Simulation summary

SrAc2H4S2 in I4/mmm
functional: r2SCAN meta-GGA
mean on site force constant (Sr): 83 N/m
mean on site force constant (Ac): 137 N/m
mean on site force constant (H): 39 N/m
mean on site force constant (S): 91 N/m